Calculated properties

According to DFT-r2SCAN, a (01-15)-oriented MgPbF₆ surface (R-3) has an adsorption energy of CO by the try's functional of -0.572 eV and a length of the adsorbed CO's bond of 1.118 Å.